DFT results

With r2SCAN+rVV10, we obtain for a short-circuited RhAl(110)/HfO$_2$(001)/RhAl(110) capacitor with a ferroelectric Pca2_1 film (8 cation planes thick, CsCl-type RhAl strained to fit the film, abrupt single-domain model, polarization counted from cubic fluorite, polarized from bottom to top, with one O moved from the film's outermost layer into the electrode at the top interface, one per 79 Å², neutral cell) (remark: not checked against measurements; an electrode reconstructed) a distance from the emptied site to the nearest Rh (after relaxation) of 1.71 Å, a distance from the emptied site to the nearest O (after relaxation) of 2.33 Å, a distance from the emptied site to the nearest Hf (after relaxation) of 1.73 Å, a distance from the emptied site to the nearest Al (after relaxation) of 2.48 Å, a distance from the moved O to the nearest Rh (after relaxation) of 2.27 Å and a distance from the moved O to the nearest O (after relaxation) of 2.61 Å.